Relaxed structures from a DFT study of an O vacancy near the interface of monoclinic ZrO2(001) on amorphous SiO2

They can include metastable forms and reference structures, such as a clean host or a free molecule. Learned potentials proposed many of the starting structures, and made any amorphous part.

A periodic cell (O177Si39Zr50, charge +1, net moment 1 μB), relaxed in r2SCAN:
266
Lattice="11.5549 0 0 0.1303 11.6515 0 0 0 26.6745" pbc="T T T"
O 0.562 4.114 0.047
O 10.606 1.856 0.099
O 2.922 8.706 0.092
O 8.034 8.921 0.121
O 3.486 11.409 0.073
O 1.2 6.8 0.202
O 6.212 4.187 0.302
O 2.81 2.283 0.509
O 0.623 9.376 0.517
O 7.526 0.274 0.616
O 9.76 5.354 0.564
Zr 5.757 11.495 0.65
O 5.535 7.051 0.77
Zr 3.601 6.821 0.958
Zr 10.104 9.084 0.984
Zr 0.809 2.247 1.233
Zr 7.825 4.538 1.23
Zr 9.214 0.798 1.396
Zr 4.775 3.211 1.379
Zr 2.45 10.185 1.55
Zr 0.154 5.628 1.575
Zr 6.892 8.059 1.684
O 1.205 0.302 1.789
O 8.393 2.728 1.811
O 3.665 4.925 1.763
O 5.919 9.817 1.905
O 10.787 7.438 2.061
O 5.522 1.469 2.372
O 10.224 10.787 2.424
O 7.826 6.227 2.493
O 0.924 3.814 2.554
O 3.341 8.432 2.576
O 8.716 8.731 2.742
O 10.917 1.762 2.758
O 6.358 4.06 2.838
O 1.744 6.313 2.816
O 3.905 11.059 2.795
O 3.575 2.877 3.248
O 8.205 0.57 3.288
O 10.444 5.188 3.272
O 1.306 9.826 3.358
O 5.914 7.65 3.517
Zr 0.233 0.011 3.691
Zr 7.214 2.328 3.705
Zr 2.661 4.641 3.727
Zr 9.6 7.04 3.746
Zr 4.883 9.444 3.763
Zr 4.026 1.071 4.038
Zr 1.787 7.958 4.082
Zr 8.763 10.405 4.097
Zr 10.955 3.389 4.171
Zr 6.381 5.743 4.187
O 1.968 0.817 4.42
O 8.941 3.059 4.538
O 4.361 5.444 4.508
O 6.739 10.101 4.48
O 11.362 7.699 4.644
O 5.923 1.344 5.06
O 1.319 3.662 5.133
O 10.656 10.625 5.086
O 8.278 5.989 5.154
O 3.516 8.409 5.23
O 11.255 1.48 5.372
O 6.669 3.824 5.423
O 2.083 6.131 5.442
O 9.032 8.445 5.421
O 4.464 10.825 5.377
O 3.629 2.058 5.944
O 8.369 11.422 5.934
O 10.581 4.44 5.988
O 5.982 6.681 6.08
Zr 1.615 1.747 6.324
Zr 6.378 11.049 6.328
Zr 8.553 4.085 6.398
Zr 3.95 6.389 6.433
Zr 10.864 8.681 6.428
Zr 9.993 0.428 6.744
Zr 5.373 2.764 6.749
Zr 0.778 5.098 6.823
Zr 7.743 7.39 6.831
Zr 3.234 9.769 6.828
O 2.12 11.473 7.014
O 9.078 2.266 7.197
O 4.417 4.572 7.185
O 6.791 9.205 7.159
O 11.439 6.933 7.284
O 6.251 1.047 7.701
O 10.956 10.361 7.677
O 1.653 3.379 7.751
O 8.634 5.7 7.819
O 4.05 8.019 7.823
O 0.128 1.267 8.004
O 7.083 3.635 8.049
O 4.815 10.586 7.976
O 2.475 5.947 8.082
O 9.426 8.247 8.089
O 1.908 9.283 8.39
O 8.873 0.072 8.551
O 4.302 2.445 8.58
O 11.225 4.737 8.668
O 6.71 7.077 8.742
Zr 1.091 11.171 8.929
Zr 7.985 1.885 8.976
Zr 3.35 4.234 9.042
Zr 5.729 8.861 9.027
Zr 10.312 6.561 9.15
Zr 4.739 0.611 9.343
Zr 0.156 2.912 9.427
Zr 9.444 9.918 9.414
Zr 7.158 5.236 9.502
Zr 2.505 7.604 9.498
O 2.725 0.205 9.689
O 7.46 9.585 9.807
O 5.142 4.91 9.936
O 9.72 2.418 9.962
O 0.536 7.131 9.992
O 11.332 10.204 10.249
O 6.631 0.849 10.316
O 2.028 3.192 10.354
O 9.026 5.419 10.47
O 4.447 7.795 10.452
O 0.469 0.98 10.609
O 7.404 3.312 10.607
O 5.192 10.307 10.575
O 2.858 5.639 10.689
O 9.772 7.975 10.799
O 4.337 1.631 11.118
O 2.122 8.958 11.086
O 9.029 11.063 11.191
O 11.337 3.897 11.324
Zr 2.317 1.211 11.602
O 6.753 6.169 11.606
Zr 9.286 3.648 11.688
Zr 4.745 5.96 11.719
Zr 7.116 10.546 11.697
Zr 0.109 8.335 11.778
Zr 10.689 0.002 11.912
Zr 6.168 2.217 11.867
Zr 3.874 9.54 11.957
Zr 1.563 4.636 12.099
O 3.04 11.228 12.397
Zr 8.478 7.092 12.486
O 7.591 8.835 12.462
O 5.018 3.866 12.579
O 1.49 6.977 12.621
O 11.056 9.926 12.757
O 9.691 1.671 12.919
O 2.553 2.909 12.922
O 7.256 0.689 12.964
O 7.656 3.099 13.135
O 4.018 7.791 13.082
O 0.698 0.641 13.227
O 9.443 4.973 13.184
O 5.493 10.614 13.153
O 3.296 5.463 13.35
O 10.574 7.125 13.26
Si 4.01 3.096 13.627
O 4.774 1.587 13.676
Si 8.285 1.727 13.747
O 0.486 4.858 13.716
Si 2.726 6.958 13.664
Si 10.676 5.641 14.025
Si 5.043 0.045 14.318
O 1.581 9.891 14.323
O 8.179 7.005 14.47
Si 0.834 11.369 14.548
O 3.902 3.544 15.128
O 2.284 7.473 15.137
O 3.931 11.107 15.123
O 10.874 11.113 15.117
O 8.205 1.693 15.367
O 6.139 0.253 15.471
O 10.504 5.43 15.62
Si 1.605 8.873 15.609
O 9.048 9.207 15.644
O 1.526 0.382 15.794
Si 8.342 7.748 15.885
O 11.615 8.746 16.052
Si 10.437 9.881 16.096
Si 6.888 1.393 16.326
Si 2.927 11.194 16.373
O 5.99 2.744 16.52
O 6.881 7.91 16.531
Si 4.599 3.6 16.575
O 2.471 9.666 16.741
O 4.772 5.175 16.876
O 9.186 6.992 17.072
Si 10.39 5.918 17.159
O 3.455 0.31 17.617
O 3.508 2.971 17.577
O 0.231 6.601 17.611
O 10.319 10.467 17.58
O 4.658 7.75 17.73
O 7.212 0.776 17.781
Si 6.161 8.375 17.885
Si 4.26 6.198 18.032
O 6.382 9.967 17.966
O 10.136 4.763 18.309
O 2.683 6.073 18.275
Si 3.092 1.674 18.43
O 1.518 1.65 18.758
Si 7.08 11.169 18.8
Si 1.237 6.454 18.864
Si 10.138 10.724 19.153
O 5.067 5.713 19.346
O 6.73 7.761 19.289
O 8.535 10.806 19.443
O 10.793 0.427 19.543
O 4.01 1.726 19.741
O 1.324 7.839 19.674
Si 10.832 4.443 19.774
O 0.657 5.295 19.834
Si 0.394 1.489 19.92
O 11.186 2.897 20.038
O 10.839 9.521 19.991
O 5.995 11.474 19.959
Si 6.23 6.487 20.149
O 7.475 5.508 20.408
Si 0.733 9.041 20.549
O 1.83 10.247 20.513
Si 4.848 0.793 20.75
O 9.882 4.863 21.022
O 1.189 1.022 21.28
O 3.695 0.01 21.621
O 5.854 1.746 21.572
Si 8.409 5.022 21.633
O 5.558 6.874 21.585
Si 2.218 11.353 21.649
O 5.294 4.247 22.06
O 0.568 8.589 22.105
O 7.807 3.598 22.2
Si 6.296 3.027 22.424
Si 5.109 5.746 22.655
O 8.378 6.175 22.802
O 1.745 10.71 23.09
O 3.607 5.86 23.179
Si 0.781 9.428 23.469
O 6.094 2.51 23.959
O 6.063 5.877 23.963
O 10.905 9.899 24.04
Si 7.474 6.622 24.086
O 7.239 8.2 24.33
O 10.226 0.7 24.398
O 1.723 4.737 24.413
O 11.364 2.995 24.466
O 3.562 1.439 24.638
Si 3.246 5.197 24.617
O 1.37 8.482 24.648
O 8.395 10.475 24.559
O 10.792 5.513 24.827
Si 4.836 2.446 24.947
Si 9.92 10.854 24.866
O 4.153 3.903 25.013
Si 0.348 4.382 25.111
Si 11.206 1.618 25.252
Si 7.388 9.467 25.343
O 8.222 6.05 25.423
O 1.147 1.058 25.713
O 3.488 6.243 25.777
Si 9.781 6.242 25.85
O 6.047 10.255 25.763
Si 2.78 1.086 26.018
O 10.231 7.755 26.084
Si 1.421 8.285 26.244
O 5.27 1.84 26.41
O 10.076 10.853 26.49

A periodic cell (O177Si39Zr50, charge +2), relaxed in r2SCAN:
266
Lattice="11.5549 0 0 0.1303 11.6515 0 0 0 26.6745" pbc="T T T"
O 0.562 4.103 0.036
O 10.606 1.854 0.091
O 2.935 8.686 0.098
O 8.04 8.924 0.139
O 3.483 11.397 0.073
O 1.199 6.787 0.185
O 6.203 4.165 0.291
O 2.813 2.268 0.51
O 0.639 9.365 0.512
O 7.533 0.27 0.617
O 9.765 5.354 0.588
Zr 5.766 11.493 0.629
O 5.57 7.018 0.789
Zr 3.628 6.797 0.936
Zr 10.121 9.084 0.985
Zr 0.809 2.239 1.221
Zr 7.806 4.546 1.222
Zr 9.219 0.806 1.388
Zr 4.771 3.192 1.361
Zr 0.153 5.617 1.55
Zr 2.453 10.182 1.54
Zr 6.903 8.065 1.697
O 1.2 0.288 1.786
O 8.391 2.741 1.801
O 3.67 4.901 1.751
O 5.907 9.814 1.914
O 10.847 7.458 2.112
O 5.526 1.464 2.373
O 10.227 10.792 2.43
O 0.92 3.817 2.542
O 7.847 6.236 2.514
O 3.353 8.42 2.575
O 10.922 1.761 2.753
O 6.356 4.073 2.83
O 1.782 6.293 2.759
O 8.737 8.724 2.751
O 3.893 11.052 2.811
O 8.213 0.582 3.287
O 3.581 2.865 3.251
O 10.476 5.212 3.295
O 1.31 9.813 3.365
O 5.905 7.658 3.53
Zr 0.237 0.003 3.684
Zr 7.211 2.337 3.695
Zr 2.667 4.612 3.713
Zr 9.618 7.04 3.751
Zr 4.883 9.451 3.757
Zr 4.032 1.064 4.042
Zr 1.778 7.896 3.983
Zr 8.769 10.421 4.083
Zr 10.954 3.384 4.166
Zr 6.375 5.742 4.185
O 1.969 0.818 4.413
O 8.938 3.069 4.531
O 4.341 5.465 4.495
O 6.751 10.112 4.467
O 11.411 7.792 4.723
O 5.931 1.35 5.061
O 1.318 3.648 5.128
O 10.673 10.601 5.106
O 8.265 5.993 5.161
O 3.328 8.466 5.271
O 11.25 1.477 5.368
O 6.66 3.834 5.419
O 2.048 6.13 5.406
O 8.999 8.434 5.43
O 4.497 10.816 5.386
O 8.389 11.418 5.927
O 3.629 2.037 5.952
O 10.574 4.442 5.984
O 5.942 6.689 6.074
Zr 1.612 1.749 6.317
Zr 6.413 11.055 6.33
Zr 8.547 4.086 6.396
Zr 3.913 6.391 6.427
Zr 10.731 8.692 6.478
Zr 5.374 2.766 6.75
Zr 9.999 0.442 6.755
Zr 0.758 5.104 6.821
Zr 7.694 7.368 6.842
Zr 3.316 9.822 6.885
O 2.09 11.43 6.97
O 9.082 2.268 7.197
O 4.395 4.575 7.165
O 6.78 9.203 7.159
O 11.409 6.952 7.283
O 6.253 1.051 7.701
O 1.639 3.379 7.74
O 10.929 10.347 7.691
O 8.621 5.695 7.821
O 4.066 8.024 7.832
O 0.141 1.244 8.001
O 7.076 3.631 8.046
O 4.847 10.596 7.995
O 2.458 5.956 8.056
O 9.378 8.249 8.088
O 1.86 9.241 8.285
O 8.864 0.075 8.551
O 4.304 2.455 8.579
O 11.223 4.741 8.665
O 6.701 7.069 8.746
Zr 1.091 11.147 8.93
Zr 7.983 1.888 8.984
Zr 3.344 4.24 9.034
Zr 5.736 8.85 9.053
Zr 10.302 6.557 9.159
Zr 4.745 0.63 9.358
Zr 0.153 2.91 9.428
Zr 9.431 9.927 9.441
Zr 7.156 5.226 9.515
Zr 2.498 7.603 9.493
O 2.724 0.196 9.657
O 7.457 9.584 9.822
O 5.135 4.909 9.93
O 9.72 2.417 9.958
O 0.529 7.13 9.984
O 11.331 10.207 10.248
O 6.631 0.857 10.324
O 2.03 3.193 10.342
O 9.028 5.415 10.469
O 4.445 7.795 10.454
O 0.471 0.979 10.605
O 7.405 3.314 10.612
O 5.192 10.31 10.583
O 2.849 5.651 10.668
O 9.767 7.984 10.789
O 2.123 8.985 11.027
O 4.33 1.634 11.117
O 9.027 11.07 11.197
O 11.34 3.889 11.32
Zr 2.309 1.221 11.604
O 6.749 6.168 11.602
Zr 9.289 3.647 11.699
Zr 4.742 5.962 11.717
Zr 7.11 10.553 11.717
Zr 0.102 8.343 11.772
Zr 10.691 0.014 11.923
Zr 6.167 2.224 11.882
Zr 3.871 9.546 11.958
Zr 1.563 4.645 12.094
O 3.026 11.23 12.377
Zr 8.472 7.095 12.506
O 7.583 8.839 12.469
O 5.012 3.872 12.577
O 1.496 7.005 12.604
O 11.053 9.931 12.75
O 9.689 1.679 12.921
O 2.55 2.917 12.916
O 7.257 0.695 12.97
O 7.655 3.104 13.139
O 4.018 7.796 13.076
O 0.7 0.649 13.228
O 9.446 4.976 13.183
O 10.57 7.132 13.25
O 5.482 10.627 13.153
O 3.287 5.472 13.335
Si 4.006 3.104 13.631
O 4.772 1.596 13.673
O 0.49 4.88 13.703
Si 2.722 6.968 13.66
Si 8.286 1.732 13.759
Si 10.676 5.651 14.028
Si 5.039 0.055 14.327
O 1.58 9.899 14.319
O 8.183 7.008 14.476
Si 0.834 11.376 14.555
O 3.899 3.558 15.128
O 2.279 7.478 15.13
O 3.919 11.124 15.118
O 10.869 11.117 15.106
O 8.207 1.696 15.374
O 6.139 0.259 15.471
O 10.511 5.439 15.619
Si 1.603 8.88 15.608
O 9.047 9.212 15.64
O 1.519 0.387 15.802
Si 8.347 7.754 15.897
O 11.613 8.754 16.047
Si 10.435 9.889 16.096
Si 6.887 1.398 16.333
Si 2.924 11.201 16.38
O 5.989 2.75 16.512
O 6.885 7.906 16.536
Si 4.6 3.608 16.579
O 2.473 9.67 16.737
O 4.778 5.18 16.879
O 9.199 6.999 17.075
Si 10.402 5.923 17.165
O 3.459 0.315 17.619
O 3.511 2.974 17.577
O 0.247 6.601 17.607
O 10.32 10.479 17.576
O 4.664 7.754 17.738
O 7.208 0.782 17.786
Si 6.167 8.378 17.891
Si 4.27 6.201 18.04
O 6.392 9.969 17.961
O 10.144 4.771 18.314
O 2.694 6.071 18.284
Si 3.097 1.679 18.436
O 1.524 1.653 18.763
Si 7.083 11.169 18.804
Si 1.247 6.457 18.866
Si 10.142 10.731 19.153
O 5.084 5.715 19.349
O 6.741 7.767 19.294
O 8.539 10.811 19.444
O 10.798 0.432 19.544
O 4.02 1.728 19.742
O 1.332 7.846 19.669
Si 10.841 4.448 19.78
O 0.664 5.303 19.839
Si 0.399 1.493 19.924
O 11.193 2.903 20.042
O 10.845 9.525 19.985
O 5.994 11.464 19.961
Si 6.244 6.491 20.153
O 7.49 5.516 20.422
Si 0.738 9.046 20.544
O 1.835 10.252 20.515
Si 4.852 0.789 20.75
O 9.895 4.866 21.033
O 1.191 1.027 21.287
O 3.698 0.014 21.626
O 5.865 1.736 21.572
Si 8.421 5.016 21.641
O 5.57 6.874 21.592
Si 2.221 11.358 21.65
O 5.306 4.24 22.056
O 0.57 8.591 22.101
O 7.818 3.589 22.202
Si 6.307 3.019 22.417
Si 5.117 5.738 22.649
O 8.388 6.153 22.831
O 1.747 10.714 23.094
O 3.611 5.845 23.168
Si 0.791 9.425 23.463
O 6.097 2.505 23.956
O 6.056 5.865 23.972
Si 7.471 6.597 24.101
O 10.917 9.882 24.059
O 10.227 0.688 24.399
O 1.717 4.75 24.409
O 7.25 8.177 24.353
O 11.369 2.987 24.455
O 3.562 1.42 24.631
Si 3.248 5.184 24.602
O 1.388 8.476 24.642
O 8.403 10.461 24.57
O 10.777 5.5 24.835
Si 4.834 2.431 24.931
Si 9.929 10.842 24.868
O 4.137 3.881 25.014
Si 0.345 4.376 25.099
Si 11.207 1.612 25.242
Si 7.398 9.452 25.349
O 8.208 6.027 25.455
O 1.146 1.056 25.72
O 3.505 6.229 25.766
O 6.054 10.238 25.768
Si 9.771 6.227 25.861
Si 2.781 1.074 26.011
O 10.224 7.737 26.115
Si 1.437 8.273 26.234
O 5.267 1.819 26.399
O 10.085 10.847 26.499

A periodic cell (O177Si39Zr50), relaxed in r2SCAN:
266
Lattice="11.5549 0 0 0.1303 11.6515 0 0 0 26.6745" pbc="T T T"
O 10.613 1.853 0.108
O 0.568 4.118 0.058
O 2.918 8.711 0.079
O 8.04 8.919 0.117
O 3.496 11.415 0.063
O 1.197 6.804 0.205
O 6.235 4.195 0.31
O 2.812 2.292 0.503
O 0.619 9.383 0.507
O 7.526 0.279 0.616
O 9.763 5.354 0.558
Zr 5.756 11.497 0.679
O 5.516 7.071 0.767
Zr 3.586 6.832 0.987
Zr 10.105 9.083 0.994
Zr 0.815 2.247 1.248
Zr 7.847 4.529 1.247
Zr 9.215 0.79 1.408
Zr 4.79 3.22 1.392
Zr 2.457 10.184 1.543
Zr 0.166 5.633 1.6
Zr 6.896 8.048 1.683
O 1.217 0.311 1.788
O 8.405 2.717 1.826
O 3.685 4.93 1.772
O 5.953 9.82 1.91
O 10.777 7.434 2.052
O 5.532 1.469 2.372
O 10.224 10.78 2.422
O 7.829 6.221 2.489
O 0.928 3.805 2.566
O 3.356 8.45 2.559
O 8.714 8.729 2.746
O 10.919 1.751 2.767
O 6.369 4.049 2.846
O 1.752 6.306 2.822
O 3.926 11.067 2.771
O 3.575 2.873 3.244
O 8.199 0.556 3.292
O 10.44 5.178 3.272
O 1.3 9.829 3.315
O 5.927 7.641 3.509
Zr 0.235 0.001 3.699
Zr 7.217 2.316 3.718
Zr 2.662 4.651 3.738
Zr 9.604 7.046 3.761
Zr 4.89 9.44 3.764
Zr 4.019 1.068 4.039
Zr 1.792 8.008 4.128
Zr 8.754 10.392 4.119
Zr 10.957 3.384 4.178
Zr 6.389 5.744 4.193
O 1.969 0.807 4.426
O 8.944 3.046 4.548
O 4.382 5.423 4.514
O 6.731 10.086 4.501
O 11.368 7.669 4.622
O 5.91 1.334 5.059
O 1.316 3.656 5.136
O 10.64 10.641 5.078
O 8.292 5.983 5.155
O 3.609 8.358 5.188
O 11.257 1.477 5.381
O 6.676 3.812 5.428
O 2.107 6.096 5.448
O 9.066 8.445 5.422
O 4.428 10.812 5.372
O 3.624 2.07 5.94
O 8.348 11.425 5.944
O 10.583 4.435 5.992
O 6.005 6.677 6.083
Zr 1.612 1.744 6.332
Zr 6.335 11.041 6.341
Zr 8.556 4.086 6.402
Zr 3.965 6.393 6.427
Zr 10.988 8.685 6.408
Zr 9.977 0.422 6.739
Zr 5.366 2.766 6.748
Zr 3.097 9.704 6.75
Zr 0.786 5.094 6.821
Zr 7.779 7.406 6.828
O 2.13 11.498 7.044
O 9.075 2.269 7.206
O 4.425 4.574 7.198
O 6.808 9.205 7.162
O 11.442 6.913 7.291
O 6.251 1.062 7.697
O 10.952 10.379 7.675
O 1.657 3.379 7.758
O 8.638 5.702 7.823
O 4.015 8.031 7.804
O 0.117 1.28 8.011
O 4.836 10.595 7.979
O 7.081 3.645 8.051
O 2.475 5.943 8.092
O 9.437 8.239 8.118
O 1.888 9.294 8.427
O 8.861 0.072 8.556
O 4.292 2.439 8.582
O 11.219 4.73 8.673
O 6.698 7.08 8.734
Zr 1.084 11.181 8.93
Zr 7.974 1.886 8.972
Zr 3.346 4.231 9.041
Zr 5.709 8.879 8.998
Zr 10.31 6.562 9.148
Zr 4.732 0.594 9.326
Zr 0.148 2.912 9.427
Zr 9.434 9.915 9.4
Zr 7.149 5.25 9.489
Zr 2.495 7.607 9.487
O 2.72 0.201 9.712
O 7.449 9.578 9.811
O 5.136 4.913 9.938
O 9.712 2.416 9.971
O 0.53 7.131 10
O 6.623 0.844 10.312
O 11.317 10.204 10.252
O 2.019 3.191 10.363
O 4.429 7.796 10.441
O 9.012 5.422 10.475
O 0.463 0.98 10.614
O 7.393 3.312 10.604
O 5.183 10.305 10.578
O 2.849 5.634 10.695
O 9.766 7.967 10.822
O 4.332 1.627 11.125
O 2.108 8.959 11.101
O 9.018 11.06 11.195
O 11.327 3.904 11.329
Zr 2.316 1.208 11.6
O 6.743 6.181 11.608
Zr 9.274 3.652 11.68
Zr 4.737 5.967 11.709
Zr 7.108 10.539 11.69
Zr 0.101 8.337 11.779
Zr 10.677 -0.001 11.904
Zr 6.158 2.215 11.853
Zr 3.858 9.545 11.949
Zr 1.555 4.634 12.095
O 3.036 11.233 12.421
Zr 8.475 7.093 12.476
O 7.591 8.836 12.476
O 5.012 3.867 12.574
O 1.479 6.976 12.625
O 11.052 9.931 12.766
O 9.682 1.668 12.92
O 2.546 2.91 12.928
O 7.242 0.689 12.963
O 7.646 3.102 13.132
O 4.008 7.801 13.082
O 0.683 0.644 13.232
O 9.437 4.974 13.184
O 5.487 10.609 13.157
O 3.294 5.468 13.349
O 10.569 7.129 13.278
Si 4.007 3.098 13.62
O 4.766 1.589 13.687
Si 8.274 1.728 13.738
O 0.483 4.857 13.723
Si 2.719 6.96 13.658
Si 10.671 5.638 14.023
Si 5.034 0.043 14.313
O 1.571 9.889 14.328
O 8.169 6.999 14.474
Si 0.821 11.366 14.544
O 3.908 3.562 15.12
O 2.278 7.47 15.137
O 3.928 11.105 15.132
O 10.866 11.109 15.129
O 8.194 1.694 15.362
O 6.128 0.248 15.473
O 10.494 5.419 15.621
Si 1.597 8.868 15.607
O 9.038 9.204 15.656
O 1.515 0.378 15.794
Si 8.333 7.741 15.883
O 11.607 8.738 16.057
Si 10.431 9.874 16.099
Si 6.88 1.39 16.318
Si 2.915 11.188 16.371
O 5.98 2.74 16.527
O 6.875 7.907 16.54
Si 4.591 3.597 16.57
O 2.46 9.661 16.743
O 4.768 5.168 16.893
O 9.176 6.985 17.076
Si 10.38 5.911 17.155
O 3.434 0.3 17.625
O 3.49 2.961 17.558
O 0.221 6.593 17.611
O 10.316 10.457 17.587
O 4.649 7.749 17.733
O 7.209 0.775 17.776
Si 6.152 8.376 17.887
Si 4.25 6.197 18.039
O 6.368 9.969 17.971
O 10.128 4.757 18.308
O 2.673 6.073 18.28
Si 3.078 1.671 18.424
O 1.504 1.657 18.758
Si 7.071 11.173 18.797
Si 1.225 6.453 18.863
Si 10.128 10.723 19.156
O 6.716 7.768 19.296
O 5.051 5.721 19.359
O 8.524 10.806 19.443
O 10.78 0.43 19.543
O 4 1.735 19.732
O 1.307 7.841 19.669
Si 10.821 4.444 19.775
O 0.648 5.294 19.835
Si 0.383 1.49 19.921
O 11.175 2.898 20.044
O 10.828 9.526 20.002
O 5.989 11.487 19.957
Si 6.217 6.494 20.158
O 7.464 5.514 20.406
O 1.823 10.248 20.509
Si 0.724 9.042 20.552
Si 4.839 0.806 20.745
O 9.871 4.869 21.018
O 1.179 1.021 21.278
O 3.687 0.017 21.611
O 5.84 1.764 21.564
Si 8.399 5.032 21.633
O 5.55 6.884 21.594
Si 2.211 11.353 21.648
O 5.288 4.261 22.067
O 0.565 8.588 22.105
O 7.799 3.607 22.198
Si 6.287 3.037 22.429
Si 5.106 5.758 22.671
O 8.373 6.192 22.791
O 1.744 10.707 23.085
O 3.606 5.876 23.197
Si 0.774 9.427 23.472
O 6.095 2.51 23.957
O 6.071 5.887 23.967
O 10.899 9.908 24.03
Si 7.48 6.639 24.087
O 7.236 8.215 24.326
O 10.229 0.705 24.402
O 1.731 4.727 24.419
O 11.366 2.998 24.478
O 3.567 1.453 24.638
Si 3.247 5.205 24.637
O 1.362 8.479 24.644
O 8.393 10.483 24.558
O 10.804 5.516 24.827
Si 9.918 10.86 24.87
Si 4.841 2.454 24.957
O 4.17 3.916 25.01
Si 0.355 4.383 25.126
Si 11.211 1.618 25.263
O 8.237 6.062 25.41
Si 7.387 9.478 25.352
O 1.153 1.053 25.703
O 3.48 6.247 25.796
O 6.048 10.263 25.771
Si 9.794 6.249 25.852
Si 2.785 1.094 26.019
O 10.24 7.763 26.074
Si 1.415 8.286 26.245
O 5.277 1.852 26.416
O 10.077 10.854 26.49
